When a neutral nitrogen-site vacancy (site 1 of 6) in AlGa3In2N6 in P3m1 (simulation box of 48 atoms) is calculated with DFT (PBEsol) (remark: doubtful), the net spin magnetisation per cell is 0.250 μB and the maximum local spin moment is 0.010 μB.
We ran DFT (LDA) on a neutral W vacancy (site 1 of 3) in W3MoSe8 in Pmm2 (24-atom cell) (remark: doubtful) and found that its net spin magnetisation per cell is 0.445 μB and its maximum local spin moment is 0.049 μB.
We ran DFT (PBEsol) on a neutral Mg vacancy (site 2 of 2) in Mg2CdZnO4 in Pm (under +0.8% of biaxial strain in the (001) plane (on the ordered crystal's own axes), 32-atom cell) and found that its net spin magnetisation per cell is 1.968 μB and its maximum local spin moment is 0.302 μB.
When the Ni3Te2 (100) surface in P21/m (12.2 Å thick) is calculated with DFT (r2SCAN), the workfunction is 4.4 eV.
When the AlCoCuTi (110) surface in P4mm (7.9 Å thick) is calculated with DFT (PBEsol), the workfunction is 4.3 eV.
We ran HSE06@PBE on the cinnabar mercury telluride (10-10) surface (15.1 Å thick) and found that its ionization potential (IP) is 5.5 eV. As measured, HgTe (F-43m) has an ionisation energy of 5.5 eV (photoelectric threshold).
When ordered InAs0.25P0.75 in Amm2 is calculated with DFT (r2SCAN), the largest normal-mode wavenumber at the simulation cell's Brillouin-zone center is 321.8 cm⁻¹.
We ran DFT (LDA) on AlBiGaSb in Cm and found that its calculated bandgap is 0.0 eV.
When a (0001)-oriented slab of lanthanum chloride (about 9 Å thick, with bromine in place of the outermost chlorine) is calculated with DFT (PBE), the ionization potential (IP) is 6.8 eV.
When a neutral Au interstitial in Au2O in Pn-3m (24-atom cell, Au-rich) is calculated with MS2 (remark: doubtful: it includes the strain energy of another functional's geometry), the defect formation enthalpy ΔH_f is 0.4 eV.
When a (001) film of TiAl2 (about 12 Å thick) is calculated with DFT (PBEsol), the workfunction is 4.3 eV.
When the CoMnScV (110) surface in P4mm (4.1 Å thick) is calculated with DFT (PBE) (remark: doubtful: it includes the strain energy of another functional's geometry), the γ_surf is 1.8 J/m².